According to r2SCAN meta-GGA, interstitial Ti in InAlP2 (P-4m2) has a nearest-neighbour Ti–P distance, charge state +4 of 2.35 Å, a nearest-neighbour Ti–P distance, charge state +3 of 2.39 Å, a nearest-neighbour Ti–P distance, charge state +2 of 2.41 Å, a nearest-neighbour Ti–Al distance, charge state +1 of 2.63 Å and a nearest-neighbour Ti–P distance, charge state 0 of 2.53 Å.